Computed values

With HSE06, we obtain for K5CsF6 in C2/m, #12 a theoretical smallest direct band-gap energy E_g,dir of 7.91 eV and a theoretical E_g (with SOC) of 7.85 eV.

With GW (G0W0@r2SCAN), we obtain for Rb2NaMnF6 in I4/mmm a theoretical band-gap energy of 4.84 eV.